| crystal | space group | case | theory | remark | result |
|---|---|---|---|---|---|
| Ca₂MgPd₁₃Si₂ | I4mm, #107 | - | DFT (r2SCAN) | - | bulk modulus B 134 GPa |
| Ac4GaN5 | Cmc21 | (100) surface, against: water | r2SCAN+rVV10 | about 0.8 eV more on a face of like energy | VBM depth below vacuum (semi-local functional) 2.40 eV; electron affinity at the semilocal level 1.40 eV |
| dilithium molybdate | Pnma, #62 | (100) slab | r2SCAN+U+rVV10 | - | ionization potential 7.37 eV |
| AlGeTe | P3̄m1, #164 | - | vdW-DF3-opt2 | - | E_form -0.27 eV/atom |
| ordered LaGa₀.₅Al₀.₅O₃ | R3̄, #148 | - | hybrid DFT (HSE06) | - | mean atomic volume 11.3 A^3/atom |
| Ac₂Te₃ | Pnma, #62 | - | r2SCAN+rVV10 | - | mean atomic volume 37.5 A^3/atom |
| NaCa₃CoO₆ | C2/c, #15 | - | DFT (r2SCAN) | - | max. atomic moment 1.41 μB; μ_0M_s 0.18 T; min(E_non-FM) − E_FM 1 meV per magnetic atom |
| Cs₃Pt₂ | R3̄, #148 | - | r2SCAN+rVV10 | - | total magnetic moment per atom 0.00 Bohr magnetons per atom |
| KTi₄Ta₁₄Re₁₆Bi₄ | P4/mmm, #123 | - | DFT (r2SCAN) | - | total magnetic moment per atom 0.00 Bohr magnetons per atom |
| GaTeI | Pnnm, #58 | - | r2SCAN+D4 | - | exfoliation energy normalised by in-plane area 11.4 meV Å⁻² |
| AcCuSb₂ | I4/mmm, #139 | (105) slab | r2SCAN+rVV10 | - | work function φ 4.00 eV |
| MgMnV₂O₈ | C2/m, #12 | - | r2SCAN+U | the magnetic order is undecided | max. atomic moment 2.59 μB; μ_0M_s 0.25 T; min(E_non-FM) − E_FM 0.0 meV per magnetic atom |